Calculated properties

- Ta_4 on clean Ti-terminated TiN(111), most stable structure located, not reacted with the substrate: RPBE (remark: the same calculation in r2SCAN+rVV10 missed its lab check; the slab's magnetism may be an artefact) energy per atom relative to the bulk metal 0.97 eV, mean adsorption energy per atom relative to free atoms (positive = exothermic) 6.51 eV, dissociation energy into adsorbed 2-atom and 2-atom clusters 1.34 eV
- amorphous InGaZnO_x (In/Ga/Zn molar ratio 2/3/1), O atom (bonded to 2 In and 2 Ga; 3.76 Å from the defect) at interstitial H (charge -1; as H on metal; nearest metals In at 1.8 Å, In at 2.1 Å, Ga at 2.9 Å, In at 3.0 Å and Ga at 3.4 Å): r²SCAN (remark: such values missed their lab check; a learned potential made the glass; usually not the lowest form at this charge) nuclear quadrupole coupling constant C_Q of ¹⁷O -1.67 MHz, quadrupolar asymmetry parameter η_Q 0.77
- amorphous InGaZnO_x (In/Ga/Zn molar ratio 1/3/2), Ga atom (bonded to 5 O; 3.93 Å from the defect) at an O vacancy holding one H (charge +1; as H on metal; the missing O was bonded to 2 In, 1 Ga and 1 Zn; nearest metals Ga at 1.7 Å, In at 2.1 Å, In at 2.6 Å, Zn at 2.6 Å and Ga at 3.7 Å): r²SCAN (remark: not checked against measurements; a learned potential made the glass; without the cell's charged background, about 0.2 eV higher per unit of positive charge; with the core hole its sign may differ) initial-state Ga 1s core-level binding energy shift relative to the Ga average in the defect-free film -0.46 eV, initial-state gallium 1s core-electron binding energy minus that of the same atom without the defect 0.07 eV
- Pt(CH3)2(CO)2* decomposition to Pt(CH3)(CO)2* + CH3* on an Si-terminated PtSi(011) slab with axes labelled so that b < a < c: harmonic transition-state theory on RPBE//rev-vdW-DF2 (remark: it probably has a faster way to split) log₁₀ of the forward rate constant k_f (s⁻¹) at 200 °C 7.5, log₁₀ of the forward rate constant k_f (s⁻¹) at 300 °C 8.3, log₁₀ of the forward rate constant k_f (s⁻¹) at 400 °C 8.8, log10 k_b (s⁻¹ per site, unit coverages) at 300 °C -5.8, log10 of the reactive sticking probability at 300 °C -8.2
- gas-phase dissociative ionization e⁻ + SiMe2F(NHSiMe3) → SiMeF(NHSiMe3) + CH3⁺ + 2 e⁻: B2GP-PLYP-D3(BJ)//ωB97X-D3(BJ) (remark: not checked against measurements) thermochemical threshold E_th(0 K) 13.75 eV
- neutral K atom interacting with a neutral Ta atom in vacuum, head-on impact, CM-frame energies, lowest electronic state obtained: scalar-relativistic ωB97M-V (remark: not checked against measurements) apsis of the collision at 300 eV 0.839 Å, apsis of the collision at 1000 eV 0.602 Å, apsis of the collision at 3000 eV 0.428 Å
- 3C-SiC (F-43m) containing 1.8×10²¹ cm⁻³ of substitutional Bi_Si (3.7% of the Si sublattice), periodic neutral impurities, r2SCAN lattice of the undoped host, spin-orbit coupling neglected: HSE06 on r²SCAN geometries (remark: not checked against measurements) change in VBM energy due to doping, with the host atom cores as reference -0.047 eV, band-unfolding weight of the VBM state 94 %, percentage contribution of bismuth to the valence band maximum (VBM) 3.2 %, host-core-aligned shift of the conduction band minimum (CBM) with doping -0.116 eV, Bloch spectral weight of the CB edge 97 %, bismuth character of the conduction band edge 6.1 %
- the gas-phase dissociative electron attachment e⁻ + SiH2Cl2 → SiHCl2 + H⁻: r²SCAN-D4//ωB97X-D3(BJ) (remark: not checked against measurements) thermochemical threshold E_th(0 K) 2.99 eV
- InGaZnO4 (P2/m), Zn on Ga's site, with its cations ordered, net spin 1 μB at charge 0 and 0 μB at charge -1: DD-r²SCAN (remark: the carrier changes its orbital on the way; from an extrapolated curve; such barriers missed their lab check, and real ones can be far lower) classical hole-capture energy barrier from the crossing of the configuration-coordinate curves, initial charge -1 0.03 eV
- clean α-Al2O3(0001), Si atom (bonded to N and 3 C) of intact adsorbed SiMe3(NMe2), adsorption density 0.73 nm⁻²: r²SCAN on r²SCAN+rVV10 geometries ground-state Bader charge of Si 2.84 e, Bader charge on Si in the core-hole state, including the charge of the hole 2.04 e, change in adsorbate Bader electron population from the ground state to the core-hole state (overestimates electron transfer) 0.08
- the gas-phase dissociation MgEt(OH) → MgEt + OH: r²SCAN-D4//ωB97X-D3(BJ) (remark: not checked against measurements) 0 K bond dissociation energy 4.51 eV
- reaction Ru(C6H6)(chd)* → Ru(chd)* + C6H6* on Ru(0001) precovered with 5.0 O per nm², 1.59 nm² cell, chd: 1,3-cyclohexadiene: optB88-vdW//rev-vdW-DF2 (remark: the same calculation in rev-vdW-DF2 missed its lab check on clean surfaces' barriers; any barrier to entering the layer is left out; DFT didn't follow the whole path; the saddle is mainly another motion than the bond's breaking) apparent activation barrier, referenced to the gas-phase reactant -0.38 eV
- neutral He atom interacting with a neutral Mg atom in vacuum, state: lowest found, energy reference: free atoms: scalar-relativistic Hartree-Fock (remark: not checked against measurements) interaction energy at a separation of 0.05 Å 5044.1 eV, interaction energy at a separation of 0.07 Å 3250.5 eV, interaction energy at a separation of 0.1 Å 1967.8 eV, interaction energy at a separation of 0.125 Å 1396.8 eV, interaction energy at a separation of 0.15 Å 1032.6 eV, interaction energy at a separation of 0.2 Å 612.8 eV
- HfZrO4 (Pc), Cu on Hf's site, net spin 3 μB at charge 0 and 2 μB at charge -1: HISS (remark: the same atoms are lower as another defect; the spin is unsure) ΔQ (0/-1) 3.50 amu^½ Å, ΔR_max between charge states 0 and -1 0.24 Å
- wurtzite Al0.83Sc0.17N doped with 2.08% In on the cation sites, relaxed lattice parameters and positions (zero stress), one Al39Sc8InN48 SQS, no configurational averaging: r²SCAN+rVV10 Al effective coordination number 4.0, average bond distance of Al to its bonded neighbors 1.900 Å, In effective coordination number 4.0, average bond distance of In to its bonded neighbors 2.100 Å, Sc effective coordination number 4.0, average bond distance of Sc to its bonded neighbors 2.063 Å
- RuSb (Pnma): PBEsol + Boltzmann transport (remark: the same calculation in r2SCAN missed its lab check; the mean free path is too short for Boltzmann transport to be reliable) electrical resistivity due to phonon scattering at 295 K, current along a 109 uOhm cm, ρ_ph along the b axis at 295 K 34.4 uOhm cm, electron-phonon resistivity at 295 K along [001] 76.1 uOhm cm, orientationally averaged phonon-limited resistivity at 295 K 58.4 uOhm cm